Calculated properties

DD-RSH-CAM gives Zn_{i} in ordered AlSb0.125As0.875 (F-43m, No. 216) (atomically ordered alloy) a shortest Zn–As separation, defect charge +2 of 2.51 Å, a shortest Zn–Al separation, defect charge +1 of 2.62 Å and a shortest Zn–Al separation, defect charge 0 of 2.60 Å.